Simulation summary

clean (111) facet of Cu, MoCl5 adsorbed on a full inhibitor layer of 3-hexyne (bound by hexyne → C6H9* + ½ H2; 2.7 per nm²), less one molecule per cell,, in-plane cell area 1.48 nm² by rev-vdW-DF2//r2SCAN+rVV10 (remark: not checked against measurements; the inhibitors move aside, over an unknown barrier) => molecular adsorption energy (negative if bound) -2.57 eV
β-Ga₂O₃(010) slab with a fluorinated surface holding 11.6 F per nm², reaction Ga(SCH3)* + 2 F* → Ga vacancy + GaF2(SCH3)(g) at a top Ga atom (originally bonded to 3 F and 2 O), 1.37 nm² slab cell by HSE06-D3(BJ)//r2SCAN+rVV10 (remark: not checked against measurements; the surface is metastable, as it has a lower form) => desorption energy of the etch product 5.09 eV